Simulation summary

Crystal  Space group  Method  Shear modulus (Hill average) [GPa]  Young's modulus (Hill average) [GPa]  Poisson's ratio (Hill average)  Longitudinal speed of sound in a polycrystal [km/s]  Transverse speed of sound in a polycrystal [km/s]  Elastic Debye temperature [K]
Ti3Cu2Al4  C2/m  PET-OMAD-S (machine-learned potential)  70.46  174.7  0.240  6.610  3.867  519.7